Calculated properties

With PBE+U, we obtain for V3Mn3Tl4O12 (F222, orthorhombic) a heat of formation of -1.5 eV per atom.

Calculations on Ca2PCl (P3m1) with GW (G₀W₀@PBEsol) yield a calculated band gap Eg of 2.9 eV.